With PBEsol ΔSCF on r2SCAN+rVV10 geometries, we obtain for a Zr atom (in C7H12NOZr; bonded to O, N and 5 C, and to O of the surface) of the adsorbed product of the step O-Zr(C5H5)(NMe2)2* + H2O → O-Zr(C5H5)(NMe2)(OH)* + HNMe2 (earlier: ZrCp(NMe2)3 binds at O-H and loses NMe2 as HNMe2) on α-cristobalite SiO2(101) surface with 4.9 single silanol groups per nm² (coverage 0.61 per nm²) (remark: not checked against measurements; the product may have lower forms; less sure for a transition metal in a compound) a core-level Zr 3d5/2 binding-energy shift (relative to Zr bonded to 3 N and 5 C in gaseous ZrCp(NMe2)3) of 1.38 eV.